formula  space group  case  theory  density of states within about 0.2 eV of the Fermi level [states/eV per atom]  spin polarisation near the Fermi level [%]  largest spin moment on one atom [μB]
VRh2Ga  I4/mmm  (100) surface, 3.9 Å film  SOGGA  1.016  10.27  0.824